First-principles data

Within RPBE//r²SCAN+rVV10, the reaction Si2H6(g) + Cl* → SiH3* + SiH3Cl(g) (exchange with a surface group; the two bonds swap partners) at a surface Ge atom next to Ge on Cl-covered Si(001)-2×1 (2.36 nm² cell) (remark: not checked against measurements; includes a rearrangement after desorption) is found to have an energy cost of desorbing the gaseous product from the surface of -1.18 eV.
The etch step (*O)SiF3 + CH3F(g) → *OCH3 + SiF4(g) (CH3F breaking the last Si-O back bond; once the site has reacted with 2 HF) on amorphous SiO2 with 4.1 OH per nm² (at the Si that starts bonded to F at 1.56, F at 1.57, F at 1.57 and O at 1.60 Å, whose 1.60 Å bond breaks, 1.45 nm² cell) was studied in HSE06-D3(BJ)//r²SCAN+rVV10 (remark: not checked against measurements; a better way to the gas may need less; one patch of a glass that a learned potential made; one site of one small amorphous model; the surface is metastable, as it has a lower form), where its energy required to desorb the volatile reaction product equals 0.30 eV.
The reaction N-H* + Ti(NMe2)4 → N-Ti(NMe2)3* + HNMe2 (first ligand exchange) on β-Si3N4 (0001) surface with NH2 and NH densities of 6.0 and 6.0 nm⁻², respectively (1.50 nm² cell) was studied in r²SCAN+rVV10 (remark: not checked against measurements; includes a rearrangement after desorption), where its energy cost of desorbing the gaseous product from the surface equals -0.16 eV.
The reaction Cl* + H* → HCl(g) (recombinative desorption) at the two atoms of the upper terrace's last dimer (Si-Cl and Si-H) on 2×1-reconstructed Si(001) with rebonded SB steps and no spectator adsorbates (4.73 nm² cell) was studied in RPBE//r²SCAN+rVV10 (remark: not checked against measurements; a structure isn't fully relaxed; its electronic state is in doubt; other bonds change too; the steps were kept buckled, though a level form with spins is lower in some methods), where its energy cost of desorbing the gaseous product from the surface equals -0.06 eV.
The reaction O-H* + HfCp(NMe2)3 → O-Hf(C5H5)(NMe2)2* + HNMe2 (first ligand exchange) on hydroxylated m-HfO2(-111) (2.3 terminal OH nm⁻², 2.3 bridging OH nm⁻²) (1.31 nm² cell) was studied in RPBE//r²SCAN+rVV10 (remark: not checked against measurements; includes a rearrangement after desorption; other bonds change too), where its energy cost of desorbing the gaseous product from the surface equals -1.07 eV.
The reaction O-H* + O-Sn(NMe2)3* → (O)2Sn(NMe2)2* + HNMe2 (later ligand exchange; following O-H* + Sn(NMe2)4 → O-Sn(NMe2)3* + HNMe2; the grafted Sn is bonded to one O and one OH of the surface) on hydroxyl-covered β-Ga2O3(010) surface bearing 5.8 terminal and 5.8 bridging OH groups nm⁻² (1.37 nm² cell) was studied in ωB97M-V//r²SCAN+rVV10 (remark: not checked against measurements), where its energy cost of desorbing the gaseous product from the surface equals 1.71 eV.
The reaction O-H* + Mo(NtBu)2(NMe2)2 → O-Mo(NtBu)2(NMe2)* + HNMe2 (first ligand exchange) on hydroxyl-terminated α-Al2O3(0001), 15.3 bridging OH per nm² (1.37 nm² cell) was studied in HSE06-D3(BJ)//r²SCAN+rVV10 (remark: not checked against measurements; includes a rearrangement after desorption; other bonds change too), where its energy cost of desorbing the gaseous product from the surface equals -0.96 eV.
Within RPBE//r²SCAN+rVV10, the reaction P(SiH3)3(g) + Cl* → P(SiH3)2* + SiH3Cl(g) (exchange with a surface group; the two bonds swap partners) at a surface Ge atom on chlorine-terminated Ge(110) surface (1.36 nm² cell) (remark: not checked against measurements; includes a rearrangement after desorption; includes the strain of a crowded layer) is found to have an energy cost of desorbing the gaseous product from the surface of -3.07 eV.